Within an independent-particle absorption spectrum (r2SCAN, shifted to HSE06's gap), rock-salt SrO (Fm-3m) (gap: HSE06, wavelength: 589, thickness: 500) is found to have a calculated absorption onset relative to the band gap of 0.09 eV, a n(589 nm) of 1.86 and a birefringence (λ = 589 nm) of 0.000. When it is measured, the refractive index is 1.87 (rock-salt, at 589 nm).

Within DFT-r2SCAN, a (10-11)-oriented hexagonal SrPd6As4 surface (P-6m2) is found to have a surface energy γ of 0.78 J m-2.

triclinic Ga7Sn8OsF40 (P-1) was studied in DFT-r2SCAN, where its bulk modulus K equals 26 GPa.

a (01-15)-oriented rhombohedral Fe3Co3Si2 surface (R3m) was studied in DFT-r2SCAN, where its surface energy γ equals 2.58 J m-2.